When K3YF6 (space group P21/c) is calculated with HSEsol (remark: the highest polar mode's), the zone-centre transverse optical phonon frequency is 420 cm⁻¹. When CdF2 (Fm-3m) is measured, the zone-centre TO phonon is 202 cm⁻¹ (fluorite, infrared-active F1u mode). When fluorite CdF2 is calculated with r²SCAN-L, the zone-centre transverse optical phonon frequency is 216 cm⁻¹. We ran PBE0 on MgAl2O4 spinel (space group Fd-3m) (remark: the highest polar mode's) and found that its zone-centre transverse optical phonon frequency is 677 cm⁻¹. Experimentally, BAs (F-43m) has a zone-centre TO phonon of 695 cm⁻¹ (zinc blende, Raman scattering). When cubic BAs (space group F-43m) is calculated with r²SCAN-L, the zone-centre transverse optical phonon frequency is 680 cm⁻¹. When CeO2 (Fm-3m) is measured, the zone-centre TO phonon is 274 cm⁻¹ (fluorite). When cubic CeO2 is calculated with r²SCAN+D3, the zone-centre transverse optical phonon frequency is 273 cm⁻¹. We ran r²SCAN+D3 on RbCoF3 (space group Pm-3m) (remark: the highest polar mode's) and found that its zone-centre transverse optical phonon frequency is 395 cm⁻¹. We ran PBE0 on rutile MnF2 (remark: the highest polar mode's) and found that its zone-centre transverse optical phonon frequency is 344 cm⁻¹. When AgBr (Fm-3m) is measured, the zone-centre TO phonon is 80 cm⁻¹ (infrared reflectivity oscillator fit). We ran vdW-DF2 on rocksalt AgBr and found that its zone-centre transverse optical phonon frequency is 68.1 cm⁻¹. We ran DFT (LDA) on spinel HgCr2S4 (remark: the highest polar mode's) and found that its zone-centre transverse optical phonon frequency is 372 cm⁻¹. In experiments on Ge (Fd-3m), the zone-centre TO phonon is 37.3 meV (zone-centre optical phonon) and the zone-centre LO phonon is 301 cm⁻¹ (diamond, 298 K). We ran DFT-r2SCAN on α-Ge (remark: from a repeat of the vibrations alone) and found that its zone-centre transverse optical phonon frequency is 298 cm⁻¹ and its long-wavelength LO phonon frequency ω_LO is 298 cm⁻¹. When spinel ZnCo2O4 is calculated with revPBE+D3 (remark: the highest polar mode's), the zone-centre transverse optical phonon frequency is 630 cm⁻¹. When KF (Fm-3m) is measured, the zone-centre TO phonon is 190 cm⁻¹ (cubic). We ran PBE+D3 on KF (space group Fm-3m) and found that its zone-centre transverse optical phonon frequency is 183 cm⁻¹. We ran r²SCAN+D3 on NiWO4 (space group P2/c) (remark: the highest polar mode's) and found that its zone-centre transverse optical phonon frequency is 853 cm⁻¹. As measured, SiC (F-43m) has a zone-centre TO phonon of 796.1 cm⁻¹ (3C, strain-free, Raman scattering). When zincblende SiC is calculated with revTPSS, the zone-centre transverse optical phonon frequency is 785 cm⁻¹. As measured, SrCl2 (Fm-3m) has a zone-centre TO phonon of 148 cm⁻¹ (fluorite, 298 K). We ran DFT-HSE06 on cubic SrCl2 and found that its zone-centre transverse optical phonon frequency is 132 cm⁻¹. In the lab, NaF (Fm-3m) shows a zone-centre TO phonon of 247 cm⁻¹ (NaCl structure, 298 K, IR reflectivity analysis). When rock-salt NaF (space group Fm-3m) is calculated with r²SCAN0, the zone-centre transverse optical phonon frequency is 267 cm⁻¹. Measurements on TlCl (Pm-3m) find a zone-centre TO phonon of 63 cm⁻¹ (infrared reflectivity oscillator fit). When B2 TlCl is calculated with DFT (LDA), the zone-centre transverse optical phonon frequency is 64.0 cm⁻¹. Experiment gives AlN (F-43m) a zone-centre TO phonon of 655 cm⁻¹ (zincblende). We ran BLYP on zincblende AlN and found that its zone-centre transverse optical phonon frequency is 623 cm⁻¹. When 3R-CuInO2 is calculated with DFT-r2SCAN (remark: the highest polar mode's), the zone-centre transverse optical phonon frequency is 624 cm⁻¹. Experimentally, PbS (Fm-3m) has a zone-centre TO phonon of 67 cm⁻¹ (NaCl type, 77 K). When galena (PbS) (space group Fm-3m) is calculated with OFR2, the zone-centre transverse optical phonon frequency is 65.6 cm⁻¹. We ran RPBE on SrBi2Nb2O9 (space group Cmc21) (remark: the highest polar mode's) and found that its zone-centre transverse optical phonon frequency is 826 cm⁻¹. We ran r²SCAN+U on schafarzikite (FeSb2O4) (remark: the highest polar mode's) and found that its zone-centre transverse optical phonon frequency is 695 cm⁻¹. Experiment gives CaSe (Fm-3m) a zone-centre TO phonon of 168 cm⁻¹. We ran PBE+D3 on rock-salt CaSe (space group Fm-3m) and found that its zone-centre transverse optical phonon frequency is 186 cm⁻¹. When alpha-KHF2 (space group I4/mcm) is calculated with r²SCAN+D3 (remark: the highest polar mode's), the zone-centre transverse optical phonon frequency is 1378 cm⁻¹.